Calculated properties

formula  case  functional  remark  vacuum level at the polarization's positive face minus that at its negative face [eV]
a free-standing (011) film of 8 cation layers cut from polar orthorhombic (Pca21) Hf0.5Zr0.5O2  polar axis c, Hf and Zr in alternate planes, with 3 NH3 taken up on each face per 37 Å² cell  LDA on r2SCAN+rVV10 geometries  not checked against measurements; some molecules are loosely bound and turn easily; sensitive to the arrangement of H  -0.78